Ta4GeC2 [Cmcm, orthorhombic] was studied in DFT-r2SCAN, where its bulk modulus equals 256 GPa.

LaRu2As2 (lanthanum ruthenium arsenide) [I4/mmm, tetragonal] was studied in DFT-r2SCAN, where its occupation n_5d per La atom equals 2.1, its La 5d-band center vs. EF (occupied states) equals -2.89 eV, its occupation n_4f per La atom equals 0.2, its La 4f-band center vs. EF (occupied states) equals -1.83 eV, its occupation n_4d per Ru atom equals 7.4 and its Ru 4d-band center vs. EF (occupied states) equals -2.71 eV.

Rb3PuO4(OH)2·H2O [P2_1/c, monoclinic] was studied in DFT-r2SCAN, where its VB1–VB2 splitting in the spin channel of the VBM equals 0.00 eV and its energy distance to the opposite-spin VBM equals 0.02 eV.

C15H17BrO3S [P-1, triclinic] was studied in r²SCAN+rVV10, where its calculated min. direct gap equals 3.54 eV.